DFT results

tetragonal Fe2MnAl(100) in I4/mmm was studied in r²SCAN, where its work function equals 4.16 eV.

Within r²SCAN, triclinic Ag2CrCO2F6(001) in P-1 (alternative termination) is found to have a surface energy of 0.08 J/m2.

hexagonal LiZnP in P63/mmc was studied in r²SCAN, where its energy of formation equals -0.54 eV/atom.

Within G0W0 with the Bethe-Salpeter equation (from r2SCAN), rhombohedral NaAl(CO3)2 in R-3 is found to have an energy of the lowest direct exciton by G0W0 and the Bethe-Salpeter equation of 6.27 eV and a computed binding energy of the exciton that the optical gap counts of 3.21 eV.

hexagonal ScFe4B in P6/mmm was studied in r²SCAN, where its bulk modulus equals 162 GPa.

orthorhombic TiMoMnRu3Ga2 in Cmme was studied in r²SCAN, where its bulk modulus equals 209 GPa.

Experiment gives WCoB (Pnma) a density of 13.69 g/cm³. Within r²SCAN, orthorhombic WCoB in Pnma is found to have a density of 13.92 g/cm³, an energy above competing phases of -16 meV/atom, a cohesive energy of 6.67 eV/atom and a states at Fermi level of 0.20 per eV per atom.

tetragonal ScVGe in P4/nmm (double counting: fixed, bands: pbesol, kelvin: 600) was studied in PBEsol+DMFT at 600 K with a fixed double counting, paramagnetic, where its paramagnet's gap by DMFT equals 0.0 eV, its mass enhancement by DMFT equals 1.14, its electronic heat capacity coefficient γ by DMFT, per formula unit equals 13.0 mJ/(mol K²), its paramagnet's largest lasting local moment along one axis by DMFT equals 0.28 μB and its largest instantaneous local moment along one axis by DMFT equals 1.90 μB.

Within r²SCAN, the (001) surface of LiMnAs in P4/nmm (remark: may be polar) is found to have a surface energy of 1.34 J/m2.

Within r²SCAN, monoclinic Gd2MoO5 in C2/m (remark: the magnetic order is undecided) is found to have a largest atomic moment of 6.88 μB.

tetragonal Ta4Ir5As5 in I-4 was studied in GGA-PBEsol, where its energy of formation equals -0.41 eV/atom.

Within r²SCAN, Hf2Mn2Fe2Si5 in Ibam is found to have a largest atomic moment of 2.60 μB, a magnetisation of 0.00 T, a size of the spin polarisation at Fermi level of 0.00 % and a lead of parallel spins over the best other order of -52 meV per magnetic atom.

LaBiO4 in P21/c was studied in r²SCAN, where its energy of formation equals -2.14 eV/atom.

Within r²SCAN, monoclinic Cs5AgS2 in P21/c is found to have a net moment of 0.00 μB/atom.

triclinic GeAs2S5 in P-1 was studied in r2SCAN+rVV10, where its volume equals 25.8 Å³/atom.

Within r²SCAN, rhombohedral NiAl2ZrN4 in R3m is found to have a density of 5.02 g/cm³, an energy above competing phases of 232 meV/atom and a cohesive energy of 5.70 eV/atom.

monoclinic CaMnTiN3 in Cc was studied in r²SCAN, where its density equals 3.81 g/cm³, its energy above competing phases equals 106 meV/atom, its cohesive energy equals 5.24 eV/atom and its states at Fermi level equals 0.21 per eV per atom.

Within PET-OMat, harmonic, on a structure that the potential relaxed and DFT didn't, monoclinic SrSc3As3 in C2/m is found to have a lowest optical phonon at Γ (negative if imaginary) by a learned potential of -41 cm⁻¹, a highest phonon at Γ without the LO shift by a learned potential of 287 cm⁻¹, a lowest phonon among the waves that double the cell (negative if imaginary) by a learned potential of -47 cm⁻¹, a most imaginary phonon (negative, or 0 if there is none) by a learned potential of -47 cm⁻¹ and a top of the phonon spectrum by a learned potential of 291 cm⁻¹.

The (312) surface of TeO2 in I-42d was studied in r2SCAN+D4, where its surface energy equals 0.45 J/m2.

Within r2SCAN+rVV10, trigonal AgGaNb2S5 in P31m is found to have a volume of 19.7 Å³/atom.

rhombohedral Mg2Si2Te3 in R-3m was studied in optB86b-vdW, where its volume equals 26.4 Å³/atom.

hexagonal CaMn3Cu2 in P6/mmm was studied in r²SCAN, where its volume equals 17.2 Å³/atom.

cubic YNi2(311) in Fd-3m (nonmagnetic calculation) was studied in r²SCAN, where its surface energy equals 1.62 J/m2.

Within r²SCAN, tetragonal KCN in P41 is found to have a net moment of 0.00 μB/atom.

trigonal CoTi2Te5 in P-31m was studied in r2SCAN+rVV10 (remark: the magnetic order is undecided), where its largest atomic moment equals 1.75 μB, its magnetisation equals 0.02 T, its size of the spin polarisation at Fermi level equals 18 % and its lead of parallel spins over the best other order equals -23 meV per magnetic atom.

Measurements on Cu5V2O10 (P21/c) find a density of 4.96 g/cm³ (stoiberite, calculated from X-ray cell). Within r2SCAN+U, monoclinic Cu5V2O10 in P21/c is found to have a density of 4.88 g/cm³ and an energy above competing phases of 9 meV/atom.

hexagonal CoPd6B3 in P63mc was studied in r²SCAN, where its energy of formation equals -0.19 eV/atom.

Within r²SCAN, the (001) surface of Sm2CrCo3Si4 in P-4m2 is found to have a surface energy of 1.68 J/m2.

Within r²SCAN, orthorhombic NiB8 in Imma is found to have a volume of 7.4 Å³/atom.

orthorhombic GaAlO3 in Pna21 was studied in r2SCANh, where its volume equals 9.4 Å³/atom.

Within r²SCAN, orthorhombic HfSi2N4 in Cmce is found to have a net moment of 0.00 μB/atom.

Cs2BaTiSe5 in P212121 was studied in rev-vdW-DF2, where its energy of formation equals -1.36 eV/atom.